{"compound": "film of AuSn(10-10) [P6_3/mmc] on CuInS2(101) [I-42d]", "method": "r²SCAN+rVV10", "remark": "this method failed a lab check: work of separation", "work of separation W_sep [J/m2]": 0.87}